Simulation summary

compound; system; method; remark; result
amorphous InGaZnO4 cooled from the melt at 3 K/ps; "Ga atom (bonded to 4 O; to 5 O without the defect; 2.58 Å from the defect) at an O vacancy (charge +2; the missing O was bonded to 2 In, 1 Ga and 1 Zn; nearest metals Zn at 2.0 Å, In at 2.4 Å, Ga at 2.6 Å, In at 2.8 Å and Zn at 3.2 Å)"; DFT-r2SCAN; "such values missed their lab check; a learned potential made the glass"; "nuclear quadrupole coupling constant C_Q of ⁷¹Ga 27.4 MHz; asymmetry parameter η of the electric field gradient tensor 0.84"
Ga2O3 in the amorphous phase; "Ga atom (bonded to 5 O; to 4 O without the defect; 1.83 Å from the defect) at an O vacancy (charge +2; the missing O was bonded to 3 Ga; nearest metals Ga at 1.8 Å, Ga at 2.2 Å, Ga at 2.4 Å, Ga at 2.4 Å and Ga at 3.2 Å)"; HSE06 on r²SCAN geometries; "such values missed their lab check; a learned potential made the glass; includes a lasting rearrangement of the glass"; nuclear quadrupole coupling constant C_Q of ⁷¹Ga -6.4 MHz
amorphous multicomponent oxide with In, Ga and Zn cations in a mole ratio of 2:1:1; "Ga atom (bonded to 4 O; 2.78 Å from the defect) at an O vacancy holding two H (charge 0; as two H on metals; the missing O was bonded to 1 In, 1 Ga and 1 Zn; nearest metals Zn at 1.5 Å, Ga at 2.0 Å, In at 2.2 Å, Ga at 2.8 Å and Zn at 3.7 Å)"; DFT-r2SCAN; "such values missed their lab check; a learned potential made the glass"; "nuclear quadrupole coupling constant C_Q of ⁷¹Ga -21.7 MHz; asymmetry parameter η of the electric field gradient tensor 0.45"
amorphous oxide of Ga and Zn in the atomic ratio 5:1; Ga atom (bonded to 5 O at 1.90 to 1.99 Å) (the higher in coupling of 2 such), non-defective cell, melt-quench realization 2; LAK on r²SCAN geometries; "such values missed their lab check; a learned potential made the glass"; nuclear quadrupole coupling constant C_Q of ⁷¹Ga 13.4 MHz
amorphous oxide of In and Ga in the atomic ratio 1:1; "Ga atom (bonded to 4 O; 2.71 Å from the defect) at an O vacancy (charge +2; the missing O was bonded to 2 In and 1 Ga; nearest metals Ga at 2.5 Å, In at 2.5 Å, In at 2.6 Å, Ga at 2.7 Å and In at 3.4 Å)"; HSE06 on r²SCAN geometries; "such values missed their lab check; a learned potential made the glass; the sign means little, as η is near 1"; nuclear quadrupole coupling constant C_Q of ⁷¹Ga 14.7 MHz
amorphous In-Ga oxide (In:Ga = 1:2); "Ga atom (bonded to 5 O; 3.79 Å from the defect) at interstitial H (charge -1; as H on metal; nearest metals Ga at 1.5 Å, In at 3.0 Å, In at 3.0 Å, Ga at 3.1 Å and Ga at 3.2 Å)"; HSE06 on r²SCAN geometries; "such values missed their lab check; a learned potential made the glass; usually not the lowest form at this charge; the sign means little, as η is near 1"; nuclear quadrupole coupling constant C_Q of ⁷¹Ga 15.7 MHz
amorphous multicomponent oxide with In, Ga and Zn cations in a mole ratio of 5:1:3; Ga atom (bonded to 4 O at 1.80 to 1.90 Å), non-defective cell, melt-quench realization 1; HSE06 on r²SCAN geometries; "such values missed their lab check; a learned potential made the glass; the sign means little, as η is near 1"; nuclear quadrupole coupling constant C_Q of ⁷¹Ga -19.1 MHz
amorphous multicomponent oxide with In, Ga and Zn cations in a mole ratio of 1:3:2; "Ga atom (bonded to 4 O; to 5 O without the defect; 3.23 Å from the defect) at an O vacancy (charge +2; the missing O was bonded to 1 In, 1 Ga and 1 Zn; nearest metals In at 2.4 Å, Zn at 2.4 Å, Ga at 3.2 Å, Ga at 3.3 Å and In at 3.4 Å)"; HSE06 on r²SCAN geometries; "such values missed their lab check; a learned potential made the glass; includes a lasting rearrangement of the glass"; nuclear quadrupole coupling constant C_Q of ⁷¹Ga 16.2 MHz
amorphous multicomponent oxide with In, Ga and Zn cations in a mole ratio of 2:1:2; "Ga atom (bonded to 4 O; 3.73 Å from the defect) at interstitial H (charge -1; as a hydroxyl; nearest metals Ga at 2.5 Å, Ga at 2.6 Å, Zn at 2.7 Å, Zn at 2.7 Å and Zn at 3.0 Å)"; LAK on r²SCAN geometries; "such values missed their lab check; a learned potential made the glass; it may ionize in a larger cell; metals trap two of the electrons, and in HSE06 such forms are almost never as stable as charge +1; includes a lasting rearrangement of the glass; the sign means little, as η is near 1"; nuclear quadrupole coupling constant C_Q of ⁷¹Ga 12.2 MHz
amorphous oxide of Ga and Zn in the atomic ratio 1:1; "Ga atom (bonded to 4 O; 3.94 Å from the defect) at interstitial H (charge -1; as H on metal; nearest metals Zn at 1.7 Å, Zn at 1.9 Å, Ga at 2.4 Å, Ga at 3.2 Å and Zn at 3.3 Å)"; LAK on r²SCAN geometries; "such values missed their lab check; a learned potential made the glass; usually not the lowest form at this charge"; nuclear quadrupole coupling constant C_Q of ⁷¹Ga -20.3 MHz
amorphous multicomponent oxide with In, Ga and Zn cations in a mole ratio of 1:4:1; "Ga atom (bonded to 4 O; 2.34 Å from the defect) at an O vacancy holding one H (charge -1; as H on metal; the missing O was bonded to 3 Ga; nearest metals Ga at 1.5 Å, Ga at 1.6 Å, Ga at 2.1 Å, Ga at 2.7 Å and Ga at 3.4 Å)"; LAK on r²SCAN geometries; "such values missed their lab check; a learned potential made the glass; metals trap two of the electrons, and in HSE06 such forms are almost never as stable as charge +1"; nuclear quadrupole coupling constant C_Q of ⁷¹Ga -20.4 MHz
amorphous multicomponent oxide with In, Ga and Zn cations in a mole ratio of 1:1:2; "Ga atom (bonded to 4 O; 2.60 Å from the defect) at interstitial H (charge +1; as a hydroxyl; nearest metals Ga at 2.4 Å, Ga at 2.6 Å, In at 2.8 Å, Zn at 3.1 Å and In at 3.3 Å)"; HSE06 on r²SCAN geometries; "such values missed their lab check; a learned potential made the glass"; nuclear quadrupole coupling constant C_Q of ⁷¹Ga -20.0 MHz
amorphous multicomponent oxide with In, Ga and Zn cations in a mole ratio of 1:3:6; "Ga atom (bonded to 4 O; 3.52 Å from the defect) at an O vacancy holding two H (charge +2; as one H on metal and a hydroxyl; the missing O was bonded to 1 In, 1 Ga and 2 Zn; nearest metals Ga at 1.9 Å, Zn at 2.0 Å, Zn at 2.2 Å, In at 3.1 Å and Ga at 3.5 Å)"; LAK on r²SCAN geometries; "such values missed their lab check; a learned potential made the glass"; nuclear quadrupole coupling constant C_Q of ⁷¹Ga 20.7 MHz
amorphous multicomponent oxide with In, Ga and Zn cations in a mole ratio of 2:3:1; "Ga atom (bonded to 5 O; 3.37 Å from the defect) at an O vacancy holding one H (charge -1; as H on metal; the missing O was bonded to 2 In and 1 Ga; nearest metals Ga at 1.8 Å, In at 2.2 Å, In at 2.2 Å, Ga at 3.4 Å and In at 3.5 Å)"; HSE06 on r²SCAN geometries; "such values missed their lab check; a learned potential made the glass; it may ionize in a larger cell; metals trap two of the electrons, and in HSE06 such forms are almost never as stable as charge +1; includes a lasting rearrangement of the glass"; nuclear quadrupole coupling constant C_Q of ⁷¹Ga 9.7 MHz
amorphous multicomponent oxide with In, Ga and Zn cations in a mole ratio of 3:1:2; Ga atom (bonded to 4 O at 1.84 to 1.88 Å), non-defective cell, melt-quench realization 3; LAK on r²SCAN geometries; "such values missed their lab check; a learned potential made the glass"; nuclear quadrupole coupling constant C_Q of ⁷¹Ga 14.4 MHz
amorphous oxide of Ga and Zn in the atomic ratio 2:1; Ga atom (bonded to 4 O at 1.83 to 1.89 Å), non-defective cell, melt-quench realization 2; HSE06 on r²SCAN geometries; "such values missed their lab check; a learned potential made the glass"; nuclear quadrupole coupling constant C_Q of ⁷¹Ga -14.4 MHz
amorphous multicomponent oxide with In, Ga and Zn cations in a mole ratio of 2:2:1; Ga atom (bonded to 4 O at 1.82 to 1.93 Å), non-defective cell, melt-quench realization 2; HSE06 on r²SCAN geometries; "such values missed their lab check; a learned potential made the glass"; nuclear quadrupole coupling constant C_Q of ⁷¹Ga -17.9 MHz
amorphous multicomponent oxide with In, Ga and Zn cations in a mole ratio of 1:2:1; "Ga atom (with a share of the trapped electrons; neighbours O at 1.84, 1.86 and 1.89 Å; nearest metal In at 2.67 Å; 4.7 Å from the defect) at interstitial H (charge -1; as a hydroxyl; nearest metals Ga at 2.4 Å, In at 2.5 Å, Ga at 3.0 Å, In at 3.3 Å and Ga at 3.3 Å)"; LAK on r²SCAN geometries; "such values missed their lab check; a learned potential made the glass; metals trap two of the electrons, and in HSE06 such forms are almost never as stable as charge +1; includes a lasting rearrangement of the glass"; "nuclear quadrupole coupling constant C_Q of ⁷¹Ga -8.6 MHz; asymmetry parameter η of the electric field gradient tensor 0.66"